TlLiCs2F6 in No. 225 | r2SCAN meta-GGA | formation energy from the elements -2.7 eV per atom